Computed values

a-InGaZnO4 obtained at a quenching rate of 3 K ps⁻¹, Ga atom (bonded to 4 O at 1.83 to 1.98 Å), quenched sample no. 3, free of defects
functional: LAK on r²SCAN geometries
remark: such values missed their lab check; a learned potential made the glass
quadrupole coupling C_Q of ⁷¹Ga: 22.5 MHz